First-principles data

The (001) facet of AsCuMg (No. 129) (thickness t = 19.0 Å) was studied in LDA (remark: doubtful: it includes the strain energy of another functional's geometry), where its specific surface energy equals 0.75 J m-2.

Within MACE-MPA-0 (machine-learned potential), the (101̄0) facet of wurtzite AlP (thickness t = 16.7 Å) is found to have a specific surface energy of 0.78 J m-2.

Within PBE, the (0001) facet of Mo₃Te₃Tl (No. 176) (thickness t = 11.5 Å) is found to have a specific surface energy of 0.70 J m-2.

The (110) surface of AlN (F-43m) (9.3 Å film) was studied in PBE, where its specific surface energy equals 2.22 J m-2.

Within PBEsol, the (112̄0) facet of hexagonal MoP (thickness t = 9.6 Å) (remark: doubtful: it includes the strain energy of another functional's geometry) is found to have a specific surface energy of 2.75 J m-2.

Within PBEsol, the (110) facet of chalcopyrite AgAlSe₂ (thickness t = 10.7 Å) (remark: doubtful: it includes the strain energy of another functional's geometry) is found to have a specific surface energy of 0.39 J m-2.

Within PBE, the (001) facet of Mo₂W (No. 69) (thickness t = 13.5 Å) is found to have a specific surface energy of 2.87 J m-2.

The (11-20) surface of Al2CS (R-3m) (9.6 Å film) was studied in PBE+D4 (remark: doubtful: it includes the strain energy of another functional's geometry), where its specific surface energy equals 1.90 J m-2.